First-principles data

Os on Ag's site at the top of the slip by 1/6[11-2] on (111) in Ag (Fm-3m) was studied in r2SCAN (remark: not checked against measurements), where its ΔE_seg (site adjacent to the fault plane, nearest position, negative = segregation favored) equals 0.092 eV, its ΔE_seg (most favorable site near the fault, negative = segregation favored) equals 0.001 eV and its change in fault energy per 1% of sites, estimated for a dilute random solid solution equals 4.3 mJ/m².

Within r2SCAN, a Ga atom (bonded to 4 O; 3.39 Å from the defect) at an O vacancy holding two H (charge 0; as two H on metals; the missing O was bonded to 3 Ga; nearest metals Ga at 1.6 Å, Ga at 2.0 Å, Ga at 2.1 Å, Ga at 3.5 Å and Ga at 3.5 Å) in a-Ga-Zn-O (cation ratio Ga:Zn = 5:1) (remark: such values missed their lab check; a learned potential made the glass) is found to have a ⁷¹Ga quadrupole coupling C_Q (eQV_zz/h) of 23.0 MHz and a η (EFG) of 0.78.

Within r2SCAN, a Ga atom (bonded to 4 O at 1.80 to 1.93 Å) in amorphous indium gallium zinc oxide with an atomic ratio of In:Ga:Zn = 1:4:1 (pristine, quenched model 2) (remark: such values missed their lab check; a learned potential made the glass) is found to have a ⁷¹Ga quadrupole coupling C_Q (eQV_zz/h) of 14.7 MHz and a η (EFG) of 0.34.

Within ωB97X-D3(BJ), the product adduct in the gas-phase ligand-exchange reaction of PtCl2(CO)2 with AlH3 to give PtHCl(CO)2 and AlH2Cl (in the singlet electronic state) is found to have an Al–Cl distance (bond formed in the reaction) of 2.14 Å and a Mayer bond index of the Al-Cl bond that the reaction creates of 1.03.

Within r2SCAN, Fe on Si's site at the 90° Shockley partial in Si (Fd-3m) (Burgers vector 1/6⟨112⟩, line along ⟨110⟩, glide plane (111), core structure: glide set, with the double-period reconstruction, one defect per 15.4 Å of line) is found to have a nearest-neighbor distance of Fe in bulk, q = -1 of 2.37 Å, a net charge on the iron atom from Löwdin population analysis, for the bulk defect with total charge -1 of 0.96 e and a m_Hirshfeld(Fe) in the bulk, q = -1 of 3.45 μ_B.

Within r2SCAN, a Ga atom (with a share of the trapped electrons; neighbours O at 1.91, 1.91 and 2.02 Å; nearest metal In at 2.86 Å; 1.4 Å from the defect) at an O vacancy (charge 0; the missing O was bonded to 1 In, 1 Ga and 1 Zn; nearest metals Ga at 1.4 Å, In at 1.8 Å, Zn at 2.4 Å, Zn at 3.2 Å and Zn at 3.3 Å) in amorphous In-Ga-Zn oxide (In:Ga:Zn = 1:1:2) (remark: not checked against measurements; a learned potential made the glass; with the core hole its sign may differ) is found to have a Ga 1s binding energy shift without final-state effects, relative to the Ga average in the defect-free film of 0.24 eV and an initial-state chemical shift of the Ga 1s XPS binding energy from the same atom's defect-free value of 0.42 eV.

Within r2SCAN + harmonic transition-state theory, F diffusing interstitially in NiSi (Pnma) (F kicks out Si and occupies its site en route, parallel to [010], the direction of fastest transport, in 1 bar HF + 1 bar H2, dilute-solution approximation, ignoring compound precipitation) (remark: not checked against measurements) is found to have a log₁₀[Φ/(atoms m⁻¹ s⁻¹)] at 100 °C of -36.3, a log₁₀[Φ/(atoms m⁻¹ s⁻¹)] at 400 °C of -12.2 and a log₁₀[Φ/(atoms m⁻¹ s⁻¹)] at 800 °C of -0.9.

Within RPBE, a near-interface Si dangling bond backed by three N, Si3N4 on the polar faces of GaN (1.0 Å into the amorphous Si3N4 from interface 2, the N face, (000-1), of GaN against Si3N4, total charge 0, reaction: Si-H + H2O → Si-OH + H2) (remark: one path at one site in one model; not checked against measurements) is found to have an initial-state energy relative to the isolated neutral passivated site and gas-phase H2O of 0.66 eV, a TS energy vs. isolated neutral passivated site + H2O(g) of 2.40 eV and an energy of the final configuration relative to an isolated uncharged passivated centre and one H2O molecule in vacuum of 1.02 eV.

An N atom (bonded to 2 C and Zr, and to Rh of the surface; one of 3 alike) of intact adsorbed Zr(NMe2)4 on bare Rh(111) (coverage 1.01 per nm²) was studied in RPBE ΔSCF on r2SCAN+rVV10 geometries (remark: not checked against measurements), where its N 1s core-level shift with respect to N bound to 2 C and Zr in gaseous TDMAZ after adding the adsorbate-free surface's work function equals 0.68 eV.

The reaction F(g) → F(surface) on diamond(100)(2×1) + 15.8 F/nm², adsorbed on the bare symmetric-dimer surface (1.01 nm² supercell) was studied in rev-vdW-DF2//r2SCAN+rVV10 (remark: r2SCAN+rVV10 missed its lab check on metals; r2SCAN+rVV10's magnetism here may be an artefact), where its ΔE_r averaged over coverage from 0 to this value equals -4.76 eV.

Within transition-state theory on PBE0-D3(BJ) on r2SCAN+rVV10 geometries, one He atom in amorphous GeS2 (remark: not checked against measurements; a learned potential made the glass; uncertain by an order of magnitude or more; a real film may be far more permeable; in some cells a lower path may be missing) is found to have a lg P at 25 °C (permeability P in mol/(m·s·Pa), dilute permeant, median over 5 cells) of -17.3, a lg P at 200 °C (permeability P in mol/(m·s·Pa), dilute permeant, median over 5 cells) of -15.7 and a lg P at 400 °C (permeability P in mol/(m·s·Pa), dilute permeant, median over 5 cells) of -14.8.

Within scalar-relativistic r2SCAN, an isolated O⁰–Zr⁰ atom pair (lowest-energy electronic solution found) is found to have a HOMO level at 0.45 Å separation of -3.17 eV, a HOMO level at 0.5 Å separation of -3.00 eV, a HOMO level at 0.6 Å separation of -3.36 eV, a HOMO level at 0.7 Å separation of -3.12 eV, a HOMO level at 0.8 Å separation of -1.90 eV and a HOMO level at 0.9 Å separation of -2.76 eV.